First-principles data

formula	symmetry	case	method	theoretical smallest direct gap [eV]
layered LiCoO2	R-3m	+3.6% uniaxial strain along [1-100]	PBEsol+U	2.834
PbZn4SSe4	R3m	on the lattice of CdZn4SSe4	HSE06	1.933